[GGA-PBE] Co2Ni3Cu2 in R3m, (11-20) surface, 5.0 Å film: surface energy = 2.12 J m⁻²
[GGA-PBEsol] MgCuO2 (100) in Pmn21, 8.3 Å film: magnetic moment = 0.05 μ_B/atom
[GGA-PBEsol] L12 PtNi3 (111), 10.6 Å film: computed band-gap energy = 0.00 eV
[GGA-PBE] CuPt-ordered GaAs0.5Sb0.5 (11-20) in R3m, 8.3 Å film: valence band maximum below the vacuum level = 4.62 eV
[PET-OMat-S (machine-learned potential)] Co4Cu3Ag in P-6m2: elastic stiffness c44 = 43.73 GPa, frequency of the highest optical mode at Γ in the computed cell = 278.9 cm⁻¹, enthalpy of mixing ΔH_mix from the P-6m2 end members CoAg and CoCu = 25.82 meV/atom
[r2SCAN+rVV10] CdI2 in R3m, sheet, 2 layers: effective mass of electrons = 0.45 m_e
[r2SCAN+rVV10] SnGe2SSe2 in P3m1 (remark: doubtful: it includes the strain energy of another functional's geometry): formation energy = -0.28 eV atom⁻¹
[GGA-PBE] AuInSe2 in R3m: density of states within about 0.2 eV of the Fermi energy = 0.198 states/eV per atom, mean Fermi speed = 3.351 10⁵ m/s
[GGA-PBEsol] Ir4Cd (10-11) in R-3m, 4.7 Å film: surface energy = 2.43 J m⁻²
[GGA-PBE] NiFe (110) in P4/mmm, 5.1 Å film: work function Φ = 4.33 eV
[revPBE] Si2GeSn in R3m, (11-20) surface, 4.1 Å film, hydrogen-capped: valence band maximum below the vacuum level = 4.92 eV
[HSE06@PBE] Mg2PCl in P-6m2, (11-20) surface, 6.7 Å film: computed direct band gap = 2.554 eV
[PET-OMat-S (machine-learned potential)] ordered LiGaSi0.5Ge0.5 in P-4m2: Hill-averaged shear modulus G_H = 40.94 GPa, E_Hill = 100.5 GPa, enthalpy of mixing ΔH_mix from the F-43m end members LiGaSi and LiGaGe = 2.289 meV/atom, ν (Hill average) = 0.227, longitudinal sound velocity v_l (polycrystalline) = 5.359 km s⁻¹, polycrystalline shear wave velocity = 3.186 km s⁻¹
[DFT-LDA] tetragonal Nb4N3: density of states within about 0.4 eV of the Fermi energy = 0.394 states/eV per atom
[GGA-PBE] Nb4C3N in Fmm2, neutral Va_C (site 1 of 2), 24-atom cell: density of states within about 0.4 eV of the Fermi energy = 0.586 states/eV per atom
[PET-MAD-S 1.6 (machine-learned potential)] AlCu in P-1, Zn_Al (next to 5 Al and 6 Cu), 1 in 15: substitution energy E_sub = 0.22 eV
[PW91] Fe5Co2Pd3 in P4/mmm: magnetic moment = 1.91 μ_B/atom
[GGA-PBEsol] KNi2Se2 (101) in I4/mmm, 3.7 Å film: work function Φ = 4.35 eV
[GGA-PBE] L11 PtPd in R-3m: unit-cell edge length a = 2.785 angstrom, c = 13.75 angstrom
[GGA-PBEsol] LuSi2NbO8 in I-4m2, Ga substituting for Si (site 2 of 2), 1 in 6: computed largest energy gap near the Fermi level = 2.766 eV, computed ε(lowest unoccupied) − ε(highest occupied) = 0.000 eV
[PBE0@PBE] GeHfO3, sheet: computed band-gap energy = 4.78 eV
[r²SCAN] ordered WS0.25Se1.75 in P3m1, neutral Va_Se (site 2 of 7), 36-atom cell, from the pure elements (remark: doubtful: it includes the strain energy of another functional's geometry): defect formation enthalpy ΔH_f = 2.83 eV
[PET-MAD-S 1.6 (machine-learned potential)] Ti2Sn2AsSe7 in P3m1, far pair (remark: doubtful: it includes the strain energy of another functional's geometry): defect pairing energy (negative when pairing is favourable) = -0.044 eV
[GGA-PBE] RhCo, (001) film, about 8 Å thick ({10-11} on the underlying hexagonal axes), with Ru for the outermost Co: density of states within about 0.2 eV of the Fermi energy = 1.546 states/eV per atom, spin polarization near E_F = -0.03 %, maximum local spin moment = 1.384 μB
[SevenNet-0 (machine-learned potential)] ScNbInC (10-10) in P63mc, 8.4 Å film: surface energy = 1.66 J m⁻²
[AM05] ordered Zr0.5Ti0.5Si in Pm (remark: doubtful: the average over energy may be far from the value at the Fermi level itself, and can even change the other way): density of states within about 0.4 eV of the Fermi energy = 0.363 states/eV per atom
[r²SCAN] Sr2ZrSnO6 in I4/m: unit-cell edge length a = 5.743 angstrom, c = 8.277 angstrom, crystal density = 5.854 g/cm3, mean nearest-neighbour distance = 2.174 angstrom, average nearest-neighbor distance around Sr (CN = 8) = 2.748 angstrom
[GGA-PBE] MnCu2 in P-3m1, (0001) surface, 6.2 Å film (remark: doubtful): density of states within about 0.2 eV of the Fermi energy = 1.578 states/eV per atom
[GGA-PBEsol] rock-salt ZnO in Fm-3m, (001) surface, 8.5 Å film: conduction band minimum below the vacuum level = 4.44 eV; vs observed: ZnO (wurtzite, P63mc): electron affinity 4.57 eV (298 K)
[PBEsol+D3(BJ)] SnSiO4 in Cmmm: computed largest energy gap near the Fermi level = 1.921 eV, computed ε(lowest unoccupied) − ε(highest occupied) = 1.921 eV
[GGA-PBEsol] ordered Na0.5Li0.5NbO3 in R3, F_O (site 1 of 2), 1 in 24: total magnetization of the cell = 1 μB, maximum local spin moment = 0.145 μB
[HSEsol] Zr2N2ClBr, V substituting for Zr (site 1 of 2) in a sheet, 1 in 8 (remark: doubtful): valence band maximum below the vacuum level = 6.83 eV